Calculated properties

hexagonal HfVN2 (P-6m2, #187), (0001)-plane biaxial strain: -1.2% by PW91 → near-Fermi-level density of states (DOS, window half-width ≈ 0.2 eV) 0.390 states/eV per atom, ⟨v_F⟩ 3.393 10⁵ m/s
tetragonal NaSb2NbO6 (P4mm, #99), P = 2 GPa by MACE-MPA-0+D3(BJ) (machine-learned potential) → cell volume per atom 14.2 Å3/atom
trigonal HfGeSn3S5Se5 (P3m1, #156), in the unit cell of HfZrSn3S5Se5 by PBE+D3(BJ) → mean distance to the closest neighbouring atom 2.615 Å, average Ge-site bond length (6 nearest neighbors) 2.517 Å
orthorhombic Hf3TiO8 (Amm2, #38) by DFT (PBEsol) → cell volume per atom 10.5 Å3/atom
Cr2CN (P4/mmm) by DFT (PBEsol) (remark: not the ground state) → magnetization M 0.76 μ_B/atom
trigonal GeSbCl (P3m1, #156) by PET-OMAD-S (machine-learned potential) (remark: doubtful: it relaxed to a cell whose proportions differ from the given one's by over 8%) → E_f -0.06 eV per atom
cubic BTO (Pm-3m, #221) by revPBE (remark: doubtful) → hole eff. mass (directional harmonic avg.) 1.116 m₀
tetragonal SZO (P4mm, #99) by hybrid DFT (HSE06) → calculated electronic band gap 4.92 eV
rhombohedral Ti5Co4Sb4 (R3m, #160) by DFT (PBE) → largest single-site spin moment (m_max) 1.250 Bohr magnetons
monoclinic Ge4S2TeSe (Pm, #6) by DFT (r2SCAN) (remark: doubtful: it includes the strain energy of another functional's geometry) → E_f -0.14 eV per atom
orthorhombic GeCP2H5I3 (Amm2, #38) by LAK → m_e* 0.41 m₀
KNbH3 (Pm-3m), -1% biaxial strain in the (111) plane by PET-OMAD-S (machine-learned potential) → lowest optical phonon frequency at Γ (imaginary shown as negative) 48.62 cm-1
Ge5S2Se3 (C2/m) by MACE-MPA-0 (machine-learned potential) → incompressibility 64 GPa
ScTaO4 (P21/c) by DFT (PBE) → average Sc-site bond length (8 nearest neighbors) 2.419 Å
tetragonal lithium hydroxide (P4/nmm, #129) by DFT (LDA) → calculated electronic band gap 4.23 eV
cubic trinickel silicide (Pm-3m, #221), in the unit cell of Ni3Ge by DFT (PBE) → mean distance to the closest neighbouring atom 2.530 Å, average Si-site bond length (12 nearest neighbors) 2.530 Å
tetragonal LaYAl2O6 (I-42m, #121), uniaxial strain ε = -1.6% along [100] by DFT (PBEsol) → cell parameter along the c axis 7.578 Å, volumetric mass density 6.073 g/cm3, mean distance to the closest neighbouring atom 1.987 Å, d_min(Y–first shell) 2.326 Å, distance from Y to its farthest first-shell neighbor 2.635 Å, avg. transverse strain ε_T 0.371 %
trigonal La2YSc3O9 (P-3m1, #164) by DFT (PBE) → E_f -3.26 eV per atom
monoclinic Ti2Nb3VN6 (Cm, #8), (001)-plane biaxial strain: -1% by PET-OMat-S (machine-learned potential) → cell volume per atom 10.1 Å3/atom
fcc titanium by DFT (LDA) → incompressibility 125 GPa; vs experimental value: Ti (P63/mmc): bulk modulus = 110 GPa (commercial purity)
monoclinic PtHgO2 (P2_1/c, #14) by DFT (PBEsol) → cell volume per atom 14.9 Å3/atom
cubic MnNiInSn (F-43m, #216) by MS2 (remark: doubtful: it includes the strain energy of another functional's geometry) → E_f 0.26 eV per atom
TaW3Mo2 (Amm2) by PET-OMat-S (machine-learned potential) → cell volume per atom 16.3 Å3/atom
monoclinic PtNi3Ge4 (Pm, #6) by PET-OMat-S (machine-learned potential) → incompressibility 132 GPa
hexagonal tungsten carbide, (0001) biaxial strain, ε_∥ = +1%, ε_⊥ = 0 by DFT (PBE) → near-Fermi-level density of states (DOS, window half-width ≈ 0.2 eV) 0.152 states/eV per atom, ⟨v_F⟩ 5.015 10⁵ m/s, strain-induced change in total energy 5.882 meV/atom, mean in-plane stress σ_∥ (positive = tensile) 8.829 GPa
rhombohedral BiSb3Se3Te3 (R3m, #160) by optB88-vdW (remark: doubtful: it includes the strain energy of another functional's geometry) → E_f -0.24 eV per atom
Sc4GaN5 (C2/m), +2% biaxial strain in the (100) plane by DFT (PBE) → m_e* 0.34 m₀
hexagonal manganese(II) sulfide (P6_3/mmc, #194) by DFT (LDA) → magnetization M 0.00 μ_B/atom
rhombohedral AgGaSSe (R3m, #160) by r2SCAN+D3(BJ) → near-Fermi-level density of states (DOS, window half-width ≈ 0.2 eV) 0.813 states/eV per atom, ⟨v_F⟩ 3.591 10⁵ m/s
purple gold (AuAl2), P = 1.5 GPa by DFT (PBEsol) → near-Fermi-level density of states (DOS, window half-width ≈ 0.2 eV) 0.299 states/eV per atom, ⟨v_F⟩ 10.96 10⁵ m/s, melting temperature T_m 1207 K; vs experimental value: AuAl2 (Fm-3m) at ambient pressure: melting point = 1334 K
ZrTiSe2Te2, sheet, +3% biaxial strain in its plane by PET-MAD-S 1.6 (machine-learned potential) → strain-induced change in total energy 15.31 meV/atom, mean in-plane stress (σ_xx + σ_yy)/2 (negative in compression) 1.844 N/m
rhombohedral Cs2HF (R-3m, #166) by DFT (PBE) → cell volume per atom 30.7 Å3/atom